DLPNO-CCSD(T)/CBS//B3LYP-D4 plus ωB97M-V/SMD solvation run on splitting of Al(OH)2(H2O)-OAl(OH)2(H2O) (Al2O3 model cluster) at the Al–O bond by H2O2 (its O–O bond remaining unbroken) under aqueous conditions, 3 further explicit waters, etchant at 1 mol/L, a path on which the metal first binds the new group (remark: this method missed its lab check; the metal has fewer neighbors than in many solids, so may react far more easily than its film; the metal may hold too few waters; ωB97M-V's barriers on metals are below measured ones; forms with a further bridge, which can be much lower, were left out) finished: largest free energy barrier at 25 °C measured from the reactants or any preceding minimum = 62.5 kJ mol⁻¹, common logarithm of the transition-state theory (TST) rate per bond per second in 1 molar etchant at 25 °C = 1.8
rev-vdW-DF2//r2SCAN+rVV10 run on bare W(110) surface, reaction Hf(NMe2)4 → C8H23HfN4* + H* (by C-H scission; Hf(NMe2)4 = tetrakis(dimethylamido)hafnium) at a full inhibitor layer of 1,3-dimethylimidazol-2-ylidene (bound by IMe → C5H7N2* + ½ H2; 3.4 per nm²), 1.48 nm² cell (remark: not checked against measurements) finished: E_TS − E(separated reactants) = 1.10 eV, activation barrier from the adsorbed state = 1.68 eV, transition-state energy difference between the inhibited and uninhibited surfaces (inhibited − uninhibited, each at its best site) = 4.14 eV, energy of the adsorbed products relative to the separated reactants = 0.46 eV
HSE06 on r2SCAN geometries run on InGaZnO4 in the amorphous state, O atom (bonded to 2 In and 1 Ga; 3.62 Å from the defect) at interstitial H (charge +1; as a hydroxyl; nearest metals Zn at 2.3 Å, Ga at 2.4 Å, Zn at 2.8 Å, In at 3.0 Å and Ga at 3.1 Å) (remark: such values missed their lab check; a learned potential made the glass; the structure isn't a minimum in HSE06; includes a lasting rearrangement of the glass) finished: ¹⁷O quadrupole coupling constant (C_Q) = 4.19 MHz
HSE06 on r2SCAN+rVV10 geometries run on tetragonal P42/nmc ZrO2 with Y and Nb substituting 6.25% and 6.25% of the cations, respectively, clamped to the polar phase's (001) plane at 0% biaxial strain, in its own lowest orientation, one quasi-random Zr28Y2Nb2O64 cell (remark: the same calculation in r2SCAN+rVV10 missed its lab check) finished: total energy relative to the ferroelectric orthorhombic (Pca2_1) film = 18.9 meV per formula unit